Compound  Case  Theory  Remark  Result
Si(110) surface with all other surface sites capped by H  reaction GeH4(g) → GeH3* + H* (dissociative adsorption) at two bonded surface atoms (bare Si and bare Si), surface supercell of 1.25 nm²  transition-state theory on HSE06-D3(BJ)//r2SCAN+rVV10 with a CCSD(T) cluster correction  r2SCAN+rVV10 missed its lab check on barriers  common logarithm of the barrier-crossing frequency per free site, in s⁻¹, from the gas at 1 Torr and 400 °C 0.7; common logarithm of the barrier-crossing frequency per free site, in s⁻¹, from the gas at 1 Torr and 600 °C 1.2; common logarithm of the barrier-crossing frequency per free site, in s⁻¹, from the gas at 1 Torr and 800 °C 1.6; common logarithm of the barrier-crossing frequency per free site, in s⁻¹, from the gas at 1 Torr and 1000 °C 1.9; log10 k (s⁻¹) for barrier crossing from the adsorbed state, 400 °C 8.2; log10 k (s⁻¹) for barrier crossing from the adsorbed state, 600 °C 9.1
amorphous SiO2 with 4.1 OH per nm²  etch step (*O)3SiF + H2O(g) → (*O)2SiF(OH) + *OH (H2O breaking the Si-O back bond), at a site where one Si atom starts bonded to F at 1.59, O at 1.60, O at 1.63, O at 1.63 Å, 1.45 nm² cell  transition-state theory on rev-vdW-DF2//r2SCAN+rVV10  r2SCAN+rVV10 missed its lab check on barriers; one patch of a glass that a learned potential made; one site of one small amorphous model; the reference surface relaxed to a lower form; the surface is metastable, as it has a lower form  log10 of the gas-surface reaction rate per open site in s⁻¹ at 1 Torr and 250 °C, gas phase as the initial state -5.1; log10 of the gas-surface reaction rate per open site in s⁻¹ at 1 Torr and 600 °C, gas phase as the initial state -2.5; log10 k (k in s⁻¹) at 25 °C, starting from the adsorbed state -10.1; log10 k (k in s⁻¹) at 250 °C, starting from the adsorbed state -0.8; log10 k (k in s⁻¹) at 600 °C, starting from the adsorbed state 4.2